DFT results

HSE gives the (0001) surface of trigonal Ba3MnSn2O9 [P-3m1] (outermost layer Sn, subsurface BaO3, from the bulk band edges) an ionization potential of 6.47 eV. HSE gives the (41-50) surface of BaCN2 [R-3c] (ending in N over BaC (out of BaCN), half a plane of N, Ba, C, N (out of BaCN), BaC and N, from the bulk band edges) an ionization potential of 4.76 eV. r²SCAN gives the (100) surface of tetragonal MgCuAs [P4/nmm] (outermost layer MgCuAs, subsurface MgCuAs, from the bulk band edges) an ionization potential of 4.01 eV. HSE gives the (21-34) surface of rhombohedral TiTa3O6 [R-3] (outermost layer TiTa3O6, subsurface TiTa3O6, from the bulk band edges) an ionization potential of 4.02 eV. HSE predicts that the (101) surface of Cd2OSe [I-42d] (ending in half a plane of Cd over Se, from the bulk band edges) has an ionization potential of 6.19 eV. HSE predicts that the (101) surface of tetragonal magnesium ditantalate [P4_2/mnm] (outermost layer O, subsurface half a plane of Mg and O, from the bulk band edges) has an ionization potential of 7.64 eV. HSE gives the (100) surface of orthorhombic Li2SnTeO6 [Pnn2] (outermost layer O, subsurface 2 O, from the bulk band edges) an ionization potential of 9.13 eV. HSE predicts that the (001) surface of orthorhombic strontium zirconium trioxide [Pnma] (outermost layer 2 O, subsurface O, from the bulk band edges) has an ionization potential of 6.97 eV. r²SCAN predicts that the (30-2) surface of monoclinic TaNbO5 [P2_1/c] (outermost layer half a plane of O, subsurface half a plane of O and NbO, from the bulk band edges) has an ionization potential of 8.32 eV. HSE gives the (20-1) surface of monoclinic Li4Ca2MgSi2N6 [C2/m] (outermost layer Li2Si, subsurface 2 N, from the bulk band edges) an ionization potential of 3.78 eV. HSE gives the (111) surface of La2MgPtO6 [P21/c] (ending in O over 3 O, from the bulk band edges) an ionization potential of 6.33 eV. HSE gives the (001) surface of Ba2Si3O8 [P21/c] (ending in O over Ba, 2 O, BaSi, O, 2 O, Si, 2 O, Si, Si, 2 O, Si, 2 O, O, BaSi and O, from the bulk band edges) an ionization potential of 6.43 eV. HSE predicts that the (010) surface of monoclinic Y4C7 [P2_1/c] (outermost layer Y, subsurface Y and C, from the bulk band edges) has an ionization potential of 3.73 eV. HSE predicts that the (010) surface of monoclinic barium molybdate(VI) [C2/m] (outermost layer half a plane of O, subsurface Ba, Mo (out of MoO2), 2 O (out of MoO2), half a plane of O and Ba2Mo2O4, from the bulk band edges) has an ionization potential of 8.02 eV. r²SCAN+rVV10 gives the (100) surface of cubic MgHg3S4 [P-43m] (outermost layer half a plane of Hg, subsurface 2 S, from the bulk band edges) an ionization potential of 5.91 eV. HSE predicts that the (010) surface of TiO2-II [Pbcn] (ending in 2 O over Ti, from the bulk band edges) has an ionization potential of 8.15 eV. In experiments on TiO2 (phase not stated), the ionisation energy is 7.3 eV.